First-principles data

HSE06 run on Ag₂GeSSe₂ [Cmc2₁, #36], (010)-oriented surface, 7.1 Å film finished: conduction band minimum below the vacuum level = 4.1 eV
EV93 run on ordered SnS₁.₂Se₀.₈, ultrathin sheet finished: conduction band minimum below the vacuum level = 4.6 eV